Calculated properties

Ag8Au3 (#12) | r2SCAN | net magnetic moment 0.00 μB per atom
Ba2PdSn6 (#38) | r2SCAN | net magnetic moment 0.00 μB per atom
La(CN2)F (Cmcm) | r²SCAN+rVV10 | net magnetic moment 0.00 μB per atom
Sc2SiTe (#63) | r2SCAN | net magnetic moment 0.00 μB per atom
Ge4SiTe6 (#9) | r²SCAN+rVV10 | net magnetic moment 0.00 μB per atom
YTaRu2 (#225) | r2SCAN | net magnetic moment 0.00 μB per atom
Ba3ZnO4 (R-3c) | HSE06 | net magnetic moment 0.00 μB per atom
LiRhPb4 (#140) | r²SCAN+rVV10 | net magnetic moment 0.00 μB per atom
GeAsN3 (P21) | HSE06 | net magnetic moment 0.00 μB per atom
Mn3Fe3Ga2 (#47) | r2SCAN | net magnetic moment 0.00 μB per atom
Rb2AgVS4 (#70) | r2SCAN | net magnetic moment 0.00 μB per atom
HoIn3 (Pm-3m) | r2SCAN (remark: 4f moments left out) | net magnetic moment 0.00 μB per atom
Sc3TaRu3 (R3m) | r2SCAN | net magnetic moment 0.00 μB per atom
Na2Y2B2TeO10 (#14) | r²SCAN+rVV10 | net magnetic moment 0.00 μB per atom
NdTm3S6 (P21/m) | r2SCAN (remark: 4f moments left out) | net magnetic moment 0.00 μB per atom
Pd3Ag8 (#12) | r2SCAN | net magnetic moment 0.00 μB per atom